Calculated properties

HgZn3STe3(010) surface (space group Amm2, orthorhombic), 8.5 Å film | HSE | ionization energy: 5.7 eV
Cu2HgIn2S5(010) surface (space group Cm, monoclinic), 7.9 Å film | TM | ionization energy: 5.1 eV
MoO2Cl2 (molybdenum dioxydichloride) (space group Cc, monoclinic), two-dimensional structure, 1 layer | r2SCAN+rVV10 | ionization energy: 8.4 eV
CsGaCl3(010) surface (space group P-1, triclinic), 13.3 Å film | HISS+SOC | ionization energy: 6.9 eV